Simulation summary

At the r2SCAN meta-GGA level, the EuPdCd (100) surface (space group Pnma) (Eu termination above Cd) shows a perpendicular relaxation of the outermost europium atoms away from the slab's central plane of -0.14 Å.
At the r2SCAN meta-GGA level, the Ti2Cu3 (001) surface (space group P4/nmm) (Cu termination above Ti, Cu, Cu and Ti) shows a scalar surface stress ½ Tr f (positive if tensile) of 3.3 N/m.
According to r2SCAN+rVV10, the CuSiF6·4H2O (111) surface (space group P21/c) (F termination above 2 H) has a perpendicular relaxation of the outermost fluorine atoms away from the slab's central plane of -0.03 Å.
At the HSE06 hybrid DFT level, the W(Ta) defect in double perovskite Sr2YTaO6 shows a transition level ε(+1/0) measured from the VBM of 3.91 eV, a transition level ε(+1/0) measured down from the CBM of 1.56 eV, a transition level ε(0/-1) measured from the VBM of 4.49 eV, a transition level ε(0/-1) measured down from the CBM of 0.98 eV, a transition level ε(-1/-2) measured from the VBM of 5.17 eV and a transition level ε(-1/-2) measured down from the CBM of 0.31 eV.
At the r2SCAN+rVV10 level, ThICl3 (space group C2/m) shows a calculated minimum direct band gap of 3.50 eV and a calculated electronic band gap E_g with SOC included of 3.28 eV.
According to r2SCAN+rVV10 with HSE06 band edges, the Pb(Bi) defect in Bi6WO12 (space group R-3) has a zero-phonon line for electron capture in charge state 0 of 2.57 eV, a relaxation energy E_rel (electron capture, initial charge 0) of 0.83 eV, a mean phonon energy ħω for electron capture at q = 0 of 53 meV, a HR factor S, lower limit (e⁻ capture, charge state 0) of 15.7, a classical activation energy for non-radiative electron capture by a centre of charge 0 of 0.91 eV and a luminescence peak if a centre of charge 0 captures an electron radiatively of 1.74 eV.
At the HSE06 hybrid DFT level, the F(Se) defect in CdGaSbSe (space group R3m) (remark: further charges may be stable) shows a transition level ε(+1/-1) measured from the VBM of 0.95 eV and a transition level ε(+1/-1) measured down from the CBM of 0.02 eV.
At the r2SCAN+rVV10 level, ordered Zr0.75Ti0.25S2 (space group R-3m) shows a layer thickness between outermost atomic planes of 2.93 Å, a monolayer strain on release from the crystal of 0.0 %, an interlayer distance in the bulk crystal of 5.97 Å and a minimum interatomic separation between neighbouring layers of 3.69 Å.
According to HSE06 hybrid DFT, the As(S) defect in CuSCN (space group P63mc) has a transition level ε(0/-1) measured from the VBM of 1.21 eV and a transition level ε(0/-1) measured down from the CBM of 1.99 eV.
According to r2SCAN with HSE06 band edges, the C(P) defect in YP5 (space group P21/m) (Wyckoff position 4f (0.38, 0.59, 0.05), growth conditions most favorable for the defect) has an energy of formation for net charge +3 with the electron chemical potential at the VBM of 2.82 eV, an energy of formation for net charge +2 with the electron chemical potential at the VBM of 2.60 eV, an energy of formation for net charge +1 with the electron chemical potential at the VBM of 2.06 eV, an energy of formation for net charge 0 with the electron chemical potential at the VBM of 2.27 eV and an energy of formation for net charge -1 with the electron chemical potential at the VBM of 2.66 eV.
According to r2SCAN meta-GGA, the neutral V(Ce) defect in Ce3Ru4Al12 (space group P63/mmc) (cerium chemical potential at its upper limit) has a formation energy E_f of 3.0 eV.
According to HSE06 hybrid DFT, the K3NbS4 (010) surface (space group Pnma) (K termination above S, from the bulk band edges) has a CBM depth below vacuum of 1.5 eV.
At the r2SCAN+U level, the Sr2CrNbO6 (100) surface (space group Fm-3m) (CrNbO4 termination above Sr2O2, from the bulk band edges) shows a CBM depth below vacuum of 3.0 eV.
At the r2SCAN meta-GGA level, the La2Au4Zn3Al (112) surface (space group P-4m2) (AuZn termination above La2Au2ZnAl) shows a surface energy γ of 1.0 J m-2.
According to r2SCAN meta-GGA, the (013) surface of BaSr2FeO5 (space group Immm) (ending in half a plane of FeO over O) has a work function Φ of 3.7 eV.
At the r2SCAN meta-GGA level, the orthorhombic Sr2Ge (100) surface (Sr termination above Sr and 2 Ge, from the bulk band edges) shows an ionization energy of 2.3 eV.